Zn2SnO4 (P4122) with 12.5% of the Zn sites occupied by W (3.1×10²¹ cm⁻³) (periodically repeated neutral dopants, site with 6 O neighbors and point symmetry 2, r2SCAN lattice constants of the pristine host, no SOC) was studied in r2SCAN (remark: not checked against measurements; the valence band edge is ill-defined), where its shift on doping of the fourth-lowest level into which the valence band edge splits (majority spin) equals 7.886 eV and its spectral weight of the fourth-lowest level into which the valence band edge splits (majority spin) equals 7 %.